Task: estimate the HSEsol result for triclinic Zn$_3$CuBS$_5$ in P1.
Answer: calculated band gap 3.29 eV

Q: What does hybrid DFT (HSE06) give for rhombohedral palladium(II,IV) fluoride in R$\bar{3}$?
A: The calculated band gap is 2.34 eV.